formula  space group  system  method  result
MoPd₄  R3̄m, #166  -1.5% (0001) biaxial strain  GGA-PBEsol  volume per atom 14 Å³ per atom
Ta₂HfW₅  Pmm2, #25  -  r2SCAN+SOC  volume per atom 17 Å³ per atom
half-Heusler LiCdAs  F-43m  -  GGA-PBEsol  longitudinal wave velocity of the polycrystalline aggregate 4.239 km/s; aggregate shear-wave velocity VS 2.460 km/s; Debye temperature from elastic constants 298.1 K
Zn₅Se₃STe  Cm, #8  -  GGA-PBEsol  incompressibility 64 GPa
rock-salt TaC  Fm3̄m, #225  -1% (110) biaxial strain  MS-PBEl  electronic density of states near the Fermi level (within about 0.2 eV) 0.298 states/eV per atom; ⟨vF⟩ 9.890 10⁵ m/s; ΔE vs. the undeformed cell 4.527 meV per atom; average in-plane stress (tensile positive) -6.774 GPa
KLiO  F-43m  -  r²SCAN  volume per atom 16 Å³ per atom
ordered Sc₀.₅Al₀.₅N  P4/mmm, #123  external pressure of 4.5 GPa  GGA-PBEsol  volume per atom 10 Å³ per atom
Rb₂AuBi  Cmcm, #63  -  HSE  heat of formation -0.5 eV/atom